DFT results

amorphous InGaZnO4, Zn atom (bonded to 4 O at 1.89 to 2.07 Å), undefected host, quenched structure no. 3 by r²SCAN with semicore states (remark: such values missed their lab check; a learned potential made the glass) → ⁶⁷Zn quadrupolar coupling constant C_Q -25.1 MHz
NH2N(ads) on Ir(211) by rev-vdW-DF2 → sum of net atomic Bader charges over the adsorbate -0.22 e, ΔΦ upon adsorption (1 adsorbate per 1.09 nm²) -0.76 eV, upper end of the adsorbate's harmonic vibrational spectrum 3494 cm⁻¹
amorphous In-Ga-Zn oxide (In:Ga:Zn = 2:1:1), O atom (bonded to 3 In and 1 Ga; 2.45 Å from the defect) at interstitial H (charge +1; as a hydroxyl; nearest metals Zn at 2.5 Å, Ga at 2.5 Å, In at 2.6 Å, Ga at 2.7 Å and In at 2.8 Å) by r²SCAN (remark: not checked against measurements; a learned potential made the glass; without the cell's charged background, about 0.2 eV higher per unit of positive charge; with the core hole its sign may differ) → O 1s BE shift (initial state only) vs. mean O BE of the defect-free film -0.39 eV, change in the atom's initial-state O 1s binding energy on introducing the defect -0.08 eV
clean Mo(110), reaction [C5H14NSi]* + InMe3 → Me* + [C5H14NSi]InMe2* (InMe3 = trimethylindium) at a full inhibitor layer of (dimethylamino)trimethylsilane (bound by SiMe3(NMe2) → SiC5H14N* + ½ H2; 2.0 per nm²), simulation cell cross-section 1.54 nm² by optB88-vdW//r²SCAN+rVV10 (remark: not checked against measurements) → final-state energy with products adsorbed, relative to reactants at infinite separation 0.25 eV
Ce-substituted HfO2 (monoclinic, P21/c) with a Ce cation fraction of 6.25%, lattice-matched to the polar phase's (001) plane under +1% biaxial strain, own minimum-energy orientation, cation disorder from a single Hf30Ce2O64 SQS by r²SCAN+rVV10 → mean Born dynamical charge of Ce 5.46 e, mean Born dynamical charge of Hf 5.16 e, mean Born dynamical charge of O -2.59 e
HfO2 [Pca2_1], boron atom occupying a hafnium lattice site, growth conditions chosen to minimise the dopant's formation energy, chemical potentials of -4.83 eV (B) and -9.15 eV (Hf) referenced to the elements by r²SCAN with HSE06 band edges (remark: not checked against measurements) → formation energy at the VBM for charge state +3 0.91 eV, formation energy at the VBM for charge state +2 1.47 eV, formation energy at the VBM for charge state +1 2.15 eV, formation energy at the VBM for charge state -1 4.31 eV, midgap formation energy 1.27 eV
Si dangling bond with mixed Ge/O/Si backbonding near the interface of a HfO2/SiO2 stack on Si0.75Ge0.25(001) pseudomorphic to Si, 0.6 Å into the Si0.75Ge0.25 from interface 1, the upper (001) face of Si0.75Ge0.25 against SiO2, total charge 0, reaction: Si-H + NH3 → Si-NH2 + H2 by RPBE (remark: one path at one site in one model; an end point may not be fully relaxed; the products have a lower arrangement; not checked against measurements) → product-state energy referenced to the isolated neutral passivated defect and gaseous NH3 1.55 eV
Si-terminated PtSi(011) with adsorbed cyclo[C(CH3)CH2CH2CH2CH] (axes b < a < c) by r²SCAN+rVV10//rev-vdW-DF2 (remark: the same calculation in rev-vdW-DF2 missed its lab check) → adsorption energy ΔE_ads (exothermic negative) -2.10 eV, formation energy w.r.t. CH4(g) + H2(g) 3.84 eV